Simulation summary

r2SCAN with independent particles and HSE06's gap, at 150 nm predicts that β-ThNa2F6 (gap: HSE06, wavelength: 150, thickness: 500) has a refractive index at 150 nm (for photon energies below the direct gap) of 1.71 and a Δn at 150 nm (for hν < direct Eg) of 0.007.